First-principles data

| crystal | space group | case | theory | remark | result |
|---|---|---|---|---|---|
| TmCrO4 | I41/amd | (110) surface, 5.0 Å film | r2SCAN | doubtful | surface energy σ 0.8 J/m2 |
| Zn2InAl2 | I4/mmm | (100) surface, 7.9 Å film | r2SCAN | - | average distance from each atom to its closest neighbor 2.603 Å; vertical distance between the film's topmost and bottommost nuclei 5.964 Å; minimum interatomic distance 2.404 Å |
| MgLaPtGe2 | I-4m2 | neutral La on the Mg site (La_Mg), 25 atoms/cell | r2SCAN | - | average nearest-neighbor outward relaxation at the defect site 0.214 Å; largest displacement magnitude among host-lattice atoms 0.237 Å |
| Sr3CaAl8 | P3m1 | La incorporated on the Sr sublattice (La_Sr) (next to 12 Al and 4 Sr), 1 of 9 replaced | r2SCAN | - | substitutional energy -0.7 eV |
| Ti2CoNiSi2(010) | Pmc21 | film 13.8 angstroms in thickness | HSE06 | - | DOS near EF (about ±0.2 eV) 0.407 states/eV per atom |
| V3Rh2Pt3 | Pm | - | PBEsol | - | cell volume per atom 14 Å³ per atom |
| calcium zirconate | R3c | - | rigid-ion Morse (force field) | without LO-TO splitting | highest optical phonon frequency at Γ 905 cm-1 |
| BaPt2As2(100) | I4/mmm | film 4.5 angstroms in thickness | MACE-MPA-0 (machine-learned potential) | - | surface energy σ 0.6 J/m2 |
| Hf3TiS4Se4 | - | 2D slab | r2SCAN | - | valence band maximum below the vacuum level 6.1 eV |
| SrBi2O4 | C2/m | Na incorporated on the Sr sublattice (Na_Sr), 1 of 4 replaced | vdW-DF2 | doubtful: it includes the strain energy of another functional's geometry | substitutional energy 4.8 eV |
| molybdenum trioxide | Pnna | N incorporated on the O sublattice (N_O) (next to 2 Mo), 1 of 24 replaced | r2SCAN | - | substitutional energy 4.8 eV |
| In6GaSn2 | C2/m | (100) surface, 12.4 Å film | HSE06 | doubtful: it includes the strain energy of another functional's geometry | surface energy σ 0.4 J/m2 |